Simulation summary

Formula & Space group & System & Method & Remark & Result \\
\hline
P adatom on Al(111) & - & P at 2.0 at./nm², strongest binding site & rev-vdW-DF2 & - & smallest of the three phosphorus vibration frequencies in the rigid-lattice approximation 218 1/cm; intermediate frequency among the three frozen-host vibrational modes of the phosphorus atom 227 1/cm; highest of the three vibrational frequencies of P (host atoms fixed) 301 1/cm \\
Si-terminated Mo3Si(110) with one Mo atom 4.1 Å below the surface replaced by Ru & - & - & rev-vdW-DF2 & this method missed its lab check on pure metals & formation energy of substitutional Ru on the Mo site (referenced to the elemental solids) 0.47 eV \\
GaP & - & point defect Mg_Ga, defects of charge -1 at 1 × 10²⁰ cm⁻³, no scattering by free electrons or holes & r2SCAN + T-matrix and Boltzmann transport & this method missed its lab check on dopants that give free carriers; the defect's scattering is probably a little low & mean phonon-defect scattering rate at 0.5 THz (force-constant perturbation only) 0.0077 ns⁻¹; mean phonon-defect scattering rate at 1 THz (force-constant perturbation only) 0.13 ns⁻¹; mean phonon-defect scattering rate at 1.5 THz (force-constant perturbation only) 0.91 ns⁻¹; mean phonon-defect scattering rate at 2 THz (force-constant perturbation only) 6.2 ns⁻¹; mean phonon-defect scattering rate at 3 THz (force-constant perturbation only) 52 ns⁻¹ \\
SiBr2 adspecies on the Si termination of NbSi2(10-12) & - & - & RPBE//rev-vdW-DF2 & the same calculation in rev-vdW-DF2 missed its lab check on binding energies & harmonic-oscillator adsorption free energy at 10 Pa, 200 °C 0.04 eV; harmonic-oscillator adsorption free energy at 10 Pa, 300 °C 0.30 eV; harmonic-oscillator adsorption free energy at 10 Pa, 400 °C 0.56 eV \\
NiNbTe5 & Cmcm, no. 63 & structure optimized with r2SCAN, axes chosen so that c > b > a & r²SCAN & without dispersion, so weakly bound layers or chains may lie too far apart & ballistic conductance per unit area across the (111) plane 0.272 ×10¹⁵ S/m² \\
the aqueous conversion of [MnF4(H2O)2]⁻ (octahedral, quintet) to [MnF4(H2O)]⁻ (square pyramidal, quintet) & - & balanced by liquid water & r2SCAN-D4/SMD//B3LYP-D4 with no outer waters & not checked against measurements & Gibbs energy change under standard-state conditions at 25 °C 3.5 kJ mol⁻¹ \\
wurtzite AlN alloyed with La at 33.3% of the cation sites & - & (0001) thin film under +2% biaxial strain, one quasirandom Al32La16N48 supercell, monodomain state & r²SCAN & the same calculation in r2SCAN+rVV10 missed its lab check & substrate-clamped piezoelectric constant d33,f in the out-of-plane direction 5.61 pm/V \\
Si & - & Zn_Si-Cu_i pair, charge +1, spin 1, about C3v symmetry, nucleus: Si with 4 Si at 2.35 to 2.37 Å, 2.35 Å from the atom with the most spin, mean of 6 alike & r2SCAN on HSE06 geometries & the ground state is unsure; probably depends on the cell's size; the isotropic part lacks core polarization & ²⁹Si Fermi contact term -2.13 MHz; silicon-29 dipolar hyperfine coupling constant (A∥ − A_iso)/2 -1.58 MHz \\
OH-terminated amorphous SiO2 (4.1 OH nm⁻²) & - & reaction [C2H3O2]* + Hf(OiPr)4 → OiPr* + [C2H3O2]Hf(OiPr)3 (Hf(OiPr)4 = tetraisopropoxohafnium) at a full inhibitor layer of acetic acid (bound by AcOH + OH* → C2H3O2* + H2O; 3.4 per nm²), less one molecule per cell,, in-plane cell area 1.45 nm² & HSE06-D3(BJ)//r2SCAN+rVV10 & not checked against measurements; one patch of a glass that a learned potential made; the slab has a lower form & energy change of reaction from isolated reactants to adsorbed products -1.59 eV; reaction energy including product desorption, relative to the separated reactants -0.29 eV \\
wurtzite GaN & P63mc & Nb on Ga's site, charge +2, no free-carrier scattering, 1e20 defects/cm³ & r2SCAN + T-matrix and Boltzmann transport & this method missed its lab check on dopants that give free carriers; the defect's scattering is probably a little low & mean phonon-defect scattering rate at 1 THz (force-constant perturbation only) 0.050 ns⁻¹; mean phonon-defect scattering rate at 1.5 THz (force-constant perturbation only) 0.25 ns⁻¹; mean phonon-defect scattering rate at 2 THz (force-constant perturbation only) 0.79 ns⁻¹; mean phonon-defect scattering rate at 3 THz (force-constant perturbation only) 3.7 ns⁻¹; mean phonon-defect scattering rate at 4 THz (force-constant perturbation only) 13 ns⁻¹; mean phonon-defect scattering rate at 6 THz (force-constant perturbation only) 31 ns⁻¹ \\
Pca2₁ ZrO2 with 18.8% Sc on cation sites, compensated by vacancies on 4.69% of O sites & - & unstressed, disorder represented by a single Zr26Sc6O61 quasirandom cell & HSE & not checked against measurements; the polar phase is strongly distorted; a more distorted form of the stress-free polar phase is lower & a 5.207 Å; b 5.055 Å; cell length c 5.105 Å \\
β-Si3N4(0001) with surface densities of 6.0 nm⁻² for NH2 and 6.0 nm⁻² for NH & - & band of the symmetric N-H stretch of hydrogen-bonded NH2 bonded to Hf and Si (one mode per cell) at the reacting site before the step N-HfCl3* + NH3 → N-HfCl2(NH2)* + HCl (earlier: HfCl4 binds at N-H and loses Cl as HCl), 1.5 nm² per periodic cell & r2SCAN+rVV10 & not checked against measurements & I_IR per cell (E ⊥ surface) 11 km/mol \\
isolated neutral Cs–Ir atom pair & - & lowest electronic state found, unrestricted calculation & scalar-relativistic r2SCAN & - & net unpaired electron count at an internuclear distance of 0.4 Å 2; net unpaired electron count at an internuclear distance of 0.45 Å 2; net unpaired electron count at an internuclear distance of 0.5 Å 2; net unpaired electron count at an internuclear distance of 0.6 Å 2; net unpaired electron count at an internuclear distance of 0.7 Å 2; net unpaired electron count at an internuclear distance of 0.8 Å 2 \\
amorphous mixed oxide of indium, gallium and zinc in the atomic proportions 3:1:1 & - & O atom (bonded to 2 In, 1 Ga and 1 Zn; 2.89 Å from the defect) at interstitial H (charge -1; as H on metal; nearest metals In at 1.9 Å, In at 1.9 Å, Ga at 2.7 Å, Zn at 3.0 Å and Zn at 3.0 Å) & r²SCAN & not checked against measurements; a learned potential made the glass; usually not the lowest form at this charge; includes a lasting rearrangement of the glass; without the cell's charged background, about 0.2 eV higher per unit of positive charge; with the core hole its sign may differ & initial-state oxygen 1s core-electron binding energy minus its mean value in the film without defects 0.72 eV; initial-state ΔBE(O 1s) vs. the same atom without the defect -0.10 eV \\
Pd2In3 & P-3m1 & r2SCAN structure & HSE06 + Boltzmann transport with a constant mean free path & the same calculation in r2SCAN missed its lab check & ordinary Hall coefficient R_0 at 295 K in a weak field parallel to a (negative for electron-like carriers) 2.13 ×10⁻¹⁰ m³/C; low-field ordinary Hall coefficient R_H at 295 K for B ∥ c 2.60 ×10⁻¹⁰ m³/C; direction-averaged initial slope dρ_H/dB of the ordinary Hall resistivity at 295 K (negative if electron-like) 2.28 ×10⁻¹⁰ m³/C \\
OH-terminated amorphous TiO2 (4.1 OH nm⁻²) & - & reaction O-H* + HfCl4 → O-HfCl3* + HCl at a full inhibitor layer of bis(dimethylamino)dimethylsilane (bound by SiMe2(NMe2)2 + H* → SiC4H12N* + C2H7N; 2.0 per nm²), less one molecule per cell,, 10 Pa gas pressure, 1.46 nm² cell & transition-state theory on r2SCAN+rVV10 & not checked against measurements; from a constrained structure, not a true saddle; one patch of a glass that a learned potential made; with estimated vibrations & Arrhenius activation energy of the surface reaction starting from the adsorbed state at 250 °C 0.35 eV; log10 of the forward prefactor in s⁻¹ at 250 °C, with the adsorbed state as the initial state 13.1; decadic logarithm of the rate coefficient in s⁻¹ for reaction out of the adsorbed state at 250 °C 9.7; log10 of the reaction probability per impingement at T = 250 °C 0.0 \\